DFT (r2SCAN) run on La2H4S (R-3m), calculated at 300 K finished: lattice thermal conductivity κ_L of an individual 100 nm crystallite along the a axis = 12 W/(m K), lattice thermal conductivity κ_L of an individual 100 nm crystallite along the b axis = 12 W/(m K), grain-interior phonon thermal conductivity parallel to c at 100 nm grain size = 5.4 W/(m K)
r2SCAN+rVV10 run on SrGe2P2 (R-3m), calculated at 300 K finished: lattice thermal conductivity κ_L of an individual 100 nm crystallite along the a axis = 5.6 W/(m K), lattice thermal conductivity κ_L of an individual 100 nm crystallite along the b axis = 5.6 W/(m K), grain-interior phonon thermal conductivity parallel to c at 100 nm grain size = 2.3 W/(m K)
r2SCAN + SOC run on GeRuSe (Pmn21) (remark: The undoped crystal's own electrons and holes change the coefficient by 10 μV/K or more up to 10¹⁸ per cm³ at 600 K and up to 10²⁰ at 900 K, and the second set's often at heavier doping and lower temperature too. Those values, of which some even have their sign reversed, hang on the gap, and on giving electrons and holes the same relaxation time. r2SCAN usually makes a gap too narrow. HSE06 gives these bands a gap of 1.10 eV) finished: Seebeck tensor component S_aa at 600 K without doping = -235 μV/K, Seebeck tensor component S_aa at 900 K without doping = -196 μV/K, S_b (undoped, 600 K) = -241 μV/K, S_b (undoped, 900 K) = -208 μV/K, thermoelectric power of the undoped crystal parallel to the c axis at 600 K = 302 μV/K, thermoelectric power of the undoped crystal parallel to the c axis at 900 K = 235 μV/K
HSE06 + SOC run on BaAg2GeTe3S (P1) finished: intrinsic carrier concentration n_i at T = 300 K = 3e+13 cm⁻³, intrinsic carrier concentration n_i at T = 600 K = 4.5e+16 cm⁻³, intrinsic carrier concentration n_i at T = 900 K = 7e+17 cm⁻³
PBEsol + SOC run on Ba2IrO3 (Immm) finished: resistivity at 300 K with current parallel to a = 5.4 μΩ-cm, electrical resistivity along the b axis at 300 K = 460 μΩ-cm, electrical resistivity along the c axis at 300 K = 2200 μΩ-cm
r2SCAN+rVV10 run on NiIn2Se4 (P1) finished: mean force-constant self-term for Ni = 118 N/m, mean force-constant self-term for In = 137 N/m, mean force-constant self-term for Se = 118 N/m
r2SCAN and HSE06 run on PdTiF6 (R-3) finished: largest ω_LO among the polar modes = 720 cm⁻¹
r2SCAN+U run on Sc2VMoO6 (R3), calculated at 600 K finished: κ_ph ∥ a = 6.3 W/(m K), lattice contribution to the b-axis thermal conductivity = 6.3 W/(m K), phonon thermal conductivity parallel to c = 6.4 W/(m K)
r2SCAN+U run on Sr3CuFe2O8 (Pmm2), calculated at 300 K finished: cubic force at classical thermal amplitudes (% of harmonic) = 19, 100 × τ_4ph⁻¹/τ_total⁻¹ for heat-carrying modes = 18, tunnelling contribution as a percentage of thermal conductivity = 27
DFT (r2SCAN) run on Mg6Ni16As7 (Fm-3m) finished: maximum phonon wavenumber = 307 cm⁻¹, first moment of the normalized phonon density of states = 183 cm⁻¹, Debye characteristic temperature from the first moment of the phonon spectrum = 351 K, largest gap in the phonon spectrum = 0 cm⁻¹, zero-point energy correction = 34.1 meV/atom, specific heat capacity at constant volume c_V (T = 298 K) = 0.418 kJ/(kg K)
r2SCAN + SOC run on Mg2CdZn2S5 (I-4m2), holes finished: S (600 K, doping 1e+18 cm⁻³) = 729 μV/K, S (600 K, doping 1e+19 cm⁻³) = 530 μV/K, S (600 K, doping 1e+20 cm⁻³) = 334 μV/K, S (600 K, doping 1e+21 cm⁻³) = 151 μV/K
DFT (r2SCAN) run on B2CS (I-42d) finished: percentage change in lattice constant a for a volume change of 1% = 0.35, linear strain along c (%) per 1% increase in volume = 0.30
r2SCAN+rVV10 run on CH5FO4PSc (P212121) finished: average frequency weighted by the Sc partial VDOS = 299 cm⁻¹, average frequency weighted by the H partial VDOS = 1621 cm⁻¹, average frequency weighted by the C partial VDOS = 708 cm⁻¹, average frequency weighted by the P partial VDOS = 609 cm⁻¹, average frequency weighted by the O partial VDOS = 464 cm⁻¹, average frequency weighted by the F partial VDOS = 294 cm⁻¹
r2SCAN+U and HSE06 run on MnTaWO6 (P42nm) finished: largest ω_LO among the polar modes = 863 cm⁻¹
DFT (r2SCAN) run on MnGaGe (P4/nmm), Ge 3d core level, reference: germanium, in space group 227 finished: XPS binding energy referenced to E_F = 28.79 eV, core-level shift = -0.57 eV, initial-state shift = -0.23 eV, screening contribution to the core-level shift = -0.34 eV
DFT (r2SCAN) run on Sc2WO6 (P321) finished: mean atomic volume = 12 Å3/atom
HSE06 + SOC run on orthorhombic LaInO3 (Pnma), electrons finished: S (600 K, doping 1e+18 cm⁻³) = -476 μV/K, S (600 K, doping 1e+19 cm⁻³) = -281 μV/K, S (600 K, doping 1e+20 cm⁻³) = -112 μV/K
DFT (r2SCAN) run on KMn(CN)3 (P21/c) finished: average frequency weighted by the K partial VDOS = 91 cm⁻¹, average frequency weighted by the Mn partial VDOS = 248 cm⁻¹, average frequency weighted by the C partial VDOS = 701 cm⁻¹, average frequency weighted by the N partial VDOS = 528 cm⁻¹
DFT (r2SCAN) run on SrCa2V2O8 (R-3) finished: maximum phonon wavenumber = 975 cm⁻¹, ω_LO,max at Γ = 975 cm⁻¹, first moment of the normalized phonon density of states = 364 cm⁻¹, Debye characteristic temperature from the first moment of the phonon spectrum = 699 K, largest gap in the phonon spectrum = 327 cm⁻¹, zero-point energy correction = 67.8 meV/atom
r2SCAN+rVV10 run on SrCaMgSbP (Cmc21), calculated at 300 K finished: lattice thermal conductivity κ_L of an individual 100 nm crystallite along the a axis = 3.0 W/(m K), lattice thermal conductivity κ_L of an individual 100 nm crystallite along the b axis = 1.4 W/(m K), grain-interior phonon thermal conductivity parallel to c at 100 nm grain size = 1.7 W/(m K)
DFT (PBEsol) run on ScFe4Ga4Al4 (I4/mmm) finished: ρ(300 K) = 23 μΩ-cm
r2SCAN+rVV10 run on CdSe (P63mc), at 300 K finished: phonon frequency at which cumulative κ_lat reaches 50% of the total = 28 cm⁻¹, phonon frequency at which cumulative κ_lat reaches 90% of the total = 71 cm⁻¹
r2SCAN+U run on SrMgNi(PO4)2 (P-1), calculated at 300 K finished: lattice thermal conductivity κ_L of an individual 100 nm crystallite along the a axis = 2.5 W/(m K), lattice thermal conductivity κ_L of an individual 100 nm crystallite along the b axis = 1.9 W/(m K), grain-interior phonon thermal conductivity parallel to c at 100 nm grain size = 1.8 W/(m K)
DFT (r2SCAN) run on orthorhombic YF3 (Pnma) finished: specific heat capacity at constant volume c_V (T = 298 K) = 0.584 kJ/(kg K)